Calculated properties

[HSE06] Mg6AlSn (Amm2) (remark: doubtful: the k-mesh, or the interpolation on it, may be too coarse): average DOS within approximately ±0.2 eV of the Fermi level = 0.344 states/eV per atom
[HSE06] Mg3Ca (Fm-3m): average DOS within approximately ±0.2 eV of the Fermi level = 0.466 states/eV per atom, average Fermi velocity = 8.121 10⁵ m/s
[PBEsol] Ta2Mo3 (R-3m), in the V2Mo3 lattice: average DOS within approximately ±0.2 eV of the Fermi level = 0.492 states/eV per atom
[r2SCAN] LaPt5Al2 (I4/mmm): average DOS within approximately ±0.2 eV of the Fermi level = 0.270 states/eV per atom, G_VRH = 44.78 GPa, Young's modulus E in the Hill approximation = 123.2 GPa, elastic stiffness constant C11 = 237.5 GPa, elastic stiffness constant C12 = 135.5 GPa, elastic stiffness constant C13 = 133.5 GPa
[LDA (VWN)] Ti5Co (P4/mmm): average DOS within approximately ±0.2 eV of the Fermi level = 1.327 states/eV per atom, maximum site-projected spin moment = 0.000 μ_B
[PBEsol] ScPtGa (P63/mmc), in the TiPtGa lattice: average DOS within approximately ±0.2 eV of the Fermi level = 0.532 states/eV per atom
[LDA] Ti3Mo3Ge2Si (P-62m), under uniaxial strain of -2% in the [0001] direction: average DOS within approximately ±0.2 eV of the Fermi level = 0.792 states/eV per atom
[LDA] ZrMoN (P4/nmm), under uniaxial strain of -0.5% in the [110] direction: average DOS within approximately ±0.2 eV of the Fermi level = 0.431 states/eV per atom
[r2SCAN] Ca2Pt3Cu (R-3m): average DOS within approximately ±0.2 eV of the Fermi level = 0.518 states/eV per atom, free-carrier plasma energy averaged over all directions = 4.452 eV, intraband plasma energy for polarisation parallel to the basal plane = 4.592 eV, c-axis Drude plasma frequency = 4.157 eV, ρ × λ (directional average) = 14.04 10⁻¹⁶ Ω m², ρλ figure of merit for basal-plane transport = 13.39 10⁻¹⁶ Ω m²
[r2SCAN] LaCuSi (P63/mmc): average DOS within approximately ±0.2 eV of the Fermi level = 0.407 states/eV per atom
[rev-vdW-DF2] fluorite-type platinum dialuminide (Fm-3m), under uniaxial strain of +1.2% in the [111] direction: average DOS within approximately ±0.2 eV of the Fermi level = 0.403 states/eV per atom, average Fermi velocity = 9.738 10⁵ m/s, strain energy per atom = 1.047 meV atom⁻¹, uniaxial stress (tension positive) = 1.561 GPa
[LDA] Ru2Al3 (I4/mmm): average DOS within approximately ±0.2 eV of the Fermi level = 0.280 states/eV per atom
[r2SCAN] triiron aluminide (Fe3Al) (Fm-3m), under biaxial strain of +3.6% in the (111) plane: average DOS within approximately ±0.2 eV of the Fermi level = 0.720 states/eV per atom, average Fermi velocity = 3.524 10⁵ m/s, spin polarisation of the electronic states near the Fermi level = -53.92 %, maximum site-projected spin moment = 2.727 μ_B, strain energy per atom = 25.03 meV atom⁻¹, avg. in-plane stress (+ = tension) = 9.836 GPa; vs experimental value: unstrained Fe3Al (D03, Fm-3m): ordered moment 1.46 μB (for Fe, Fe1 site)
[mBEEF] AlB2-type calcium disilicide, at a pressure of 5 GPa: average DOS within approximately ±0.2 eV of the Fermi level = 0.425 states/eV per atom, average Fermi velocity = 7.058 10⁵ m/s
[MGGAC] Al4N2PSb (Pm): average DOS within approximately ±0.2 eV of the Fermi level = 0.105 states/eV per atom
[r2SCAN] Sc2NS (P63/mmc): average DOS within approximately ±0.2 eV of the Fermi level = 0.397 states/eV per atom
[r²SCAN-L] HfZn3 (Pm-3m): average DOS within approximately ±0.2 eV of the Fermi level = 0.602 states/eV per atom, average Fermi velocity = 4.952 10⁵ m/s
[r2SCAN] YAu3Ge (P4mm): average DOS within approximately ±0.2 eV of the Fermi level = 0.416 states/eV per atom, free-carrier plasma energy averaged over all directions = 5.136 eV, intraband plasma energy for polarisation parallel to the basal plane = 5.052 eV, c-axis Drude plasma frequency = 5.301 eV, ρ × λ (directional average) = 13.65 10⁻¹⁶ Ω m², ρλ figure of merit for basal-plane transport = 14.03 10⁻¹⁶ Ω m²
[LDA] LaRuGe2 (R-3m): average DOS within approximately ±0.2 eV of the Fermi level = 0.653 states/eV per atom, average Fermi velocity = 4.118 10⁵ m/s
[LDA] TiSiTaC3 (Imm2): average DOS within approximately ±0.2 eV of the Fermi level = 0.272 states/eV per atom
[AM05] TiOsCoGa (F-43m): average DOS within approximately ±0.2 eV of the Fermi level = 0.253 states/eV per atom, average Fermi velocity = 2.213 10⁵ m/s
[HSE06] hexagonal palladium silicide: average DOS within approximately ±0.2 eV of the Fermi level = 0.159 states/eV per atom
[vdW-DF3-opt2] HfZrTiTe6 (P3m1): average DOS within approximately ±0.2 eV of the Fermi level = 0.396 states/eV per atom
[LDA] LaZn3Ge (I4mm): average DOS within approximately ±0.2 eV of the Fermi level = 0.265 states/eV per atom
[r2SCAN] IrIn2 (Fm-3m): average DOS within approximately ±0.2 eV of the Fermi level = 0.471 states/eV per atom, average Fermi velocity = 8.639 10⁵ m/s, G_VRH = 35.44 GPa, Young's modulus E in the Hill approximation = 96.85 GPa, elastic stiffness constant C11 = 166.0 GPa, elastic stiffness constant C12 = 98.00 GPa
[optB88-vdW] Ta2Se (P4/nmm): average DOS within approximately ±0.2 eV of the Fermi level = 0.651 states/eV per atom
[rev-vdW-DF2] NaAgBr6 (R-3): average DOS within approximately ±0.2 eV of the Fermi level = 0.908 states/eV per atom
[PBEsol+SOC] gadolinium nickel borocarbide (GdNi2B2C) (I4/mmm): average DOS within approximately ±0.2 eV of the Fermi level = 0.461 states/eV per atom, maximum site-projected spin moment = 6.717 μ_B, largest orbital moment magnitude on any atom = 0.030 μ_B
[SCAN] B1 gallium phosphide: average DOS within approximately ±0.2 eV of the Fermi level = 0.516 states/eV per atom, average Fermi velocity = 8.224 10⁵ m/s
[r²SCAN+SOC] hafnium tin carbide (Hf2SnC) (R3m): average DOS within approximately ±0.2 eV of the Fermi level = 0.329 states/eV per atom, average Fermi velocity = 6.717 10⁵ m/s
[LDA] Ca2LaNi (P4mm): average DOS within approximately ±0.2 eV of the Fermi level = 0.970 states/eV per atom, average Fermi velocity = 2.408 10⁵ m/s
[HISS] MgLaAg2Zn2 (P-3m1): average DOS within approximately ±0.2 eV of the Fermi level = 0.559 states/eV per atom